At the DD-RSH-CAM with spin-orbit coupling level, CsSn2IBr4 in I4/mcm shows a calculated Eg^dir − Eg (DD-RSH-CAM) of 0.10 eV.